HSE06 + spin-orbit coupling run on BiAuOS in C2/m, positive charge carriers (holes) finished: Seebeck coefficient at 300 K and a carrier concentration of 1e+18 cm⁻³ = 114 μV/K, Seebeck coefficient at 300 K and a carrier concentration of 1e+19 cm⁻³ = 205 μV/K, Seebeck coefficient at 300 K and a carrier concentration of 1e+20 cm⁻³ = 90 μV/K, Seebeck coefficient at 300 K and a carrier concentration of 1e+21 cm⁻³ = 26 μV/K
DFT (r2SCAN) run on Ca2LaNbO6 in R3, at a temperature of 300 K finished: phonon thermal conductivity (κph) = 3.3 W/mK, lattice thermal conductivity without isotope scattering = 3.3 W/mK, lattice thermal conductivity including grain-boundary scattering (100 nm grains) = 2.2 W/mK, thermal diffusivity α (lattice only) = 1.4 mm²/s, isochoric volumetric heat capacity = 2.33 MJ/(m³ K), heat-capacity-weighted phonon–phonon linewidth in per cent of frequency = 2.9
DFT (r2SCAN) run on SrGe2P2 in P42mc, at 600 K finished: wavenumber below which vibrational modes carry 50% of the heat current = 37 cm⁻¹, wavenumber below which vibrational modes carry 90% of the heat current = 118 cm⁻¹
r²SCAN+U run on Ba2MnTaO6 in I4/mmm finished: Ba-projected mean phonon frequency = 114 cm⁻¹, Mn-projected mean phonon frequency = 266 cm⁻¹, Ta-projected mean phonon frequency = 179 cm⁻¹, O-projected mean phonon frequency = 395 cm⁻¹
HSE06 + spin-orbit coupling run on Y3NTe3 in P21/c, electrons finished: Seebeck coefficient at 300 K and a carrier concentration of 1e+18 cm⁻³ = -548 μV/K, Seebeck coefficient at 300 K and a carrier concentration of 1e+19 cm⁻³ = -352 μV/K, Seebeck coefficient at 300 K and a carrier concentration of 1e+20 cm⁻³ = -171 μV/K, Seebeck coefficient at 300 K and a carrier concentration of 1e+21 cm⁻³ = -52 μV/K
hybrid DFT (HSE06) run on Ca2ZnMoN4 in Pmn21 finished: high-frequency relative permittivity = 5.22, refractive index = 2.29, birefringence = 0.208, below-gap reflectance = 0.153, electronic polarisability = 16.8 Å³ per formula unit
DFT (r2SCAN) run on strontium monoaluminate (SrAl2O4) in P63 finished: position of the strongest Raman peak = 471 cm⁻¹, integrated intensity of the strongest Raman line as a percentage of the total = 38, absolute Raman scattering efficiency of the strongest line = 25 ×10⁻⁹ per cm per sr, Raman efficiency (total) = 67 ×10⁻⁹ per cm per sr, average electronic dielectric constant = 2.75
HSE06 + spin-orbit coupling run on antiperovskite Sc3TlC, electron carriers finished: maximum PF/τ at 300 K = 5.2 ×10¹⁰ W/(m K² s), maximum PF/τ at 600 K = 19 ×10¹⁰ W/(m K² s), maximum PF/τ at 900 K = 34 ×10¹⁰ W/(m K² s)